Calculated properties

With HSE, we obtain for Co₂Ru₄Ni₆Cu₃ [C2/m, No. 12] a computed band gap of 0.00 eV.
Calculations on ScHfSn [P4/nmm, No. 129] with v2-sregTM yield a D(E) averaged from about 0.2 eV below to about 0.2 eV above EF of 0.635 states/eV per atom.